First-principles data

PBEsol, harmonic gives BaAg2O4 (Cmmm) a lowest non-acoustic phonon frequency at Γ using the PBEsol functional (negative values denote imaginary modes) of 76 1/cm, a PBEsol wavenumber of the highest mode at q = 0 with no LO-TO correction of 577 1/cm, a minimum phonon wavenumber over wave vectors that double the unit cell (DFT-PBEsol, negative when imaginary) of -10 1/cm and an upper edge of the PBEsol phonon spectrum of 657 1/cm.